DFT results

Crystal; Case; Method; Si-Si Wiberg bond order (bond to the leaving group); Intrinsic atomic orbital charge on the central Si [e]; Intrinsic atomic orbital charge on the leaving Si [e]; Si-O Wiberg bond order (new bond)
the intermediate in the aqueous oxidation of the Si-Si bond of SiHF-Si on an edge of a ten-atom cage cut from silicon and capped with H, as on a (100) face (a cluster model of silicon) by H2O2 with NH3; "3 further explicit waters, etchant at 1 mol/L, its parts already together, multistep oxidation; at this point: adduct"; ωB97M-V/SMD//B3LYP-D4; 0.89; 0.83; -0.02; 0.45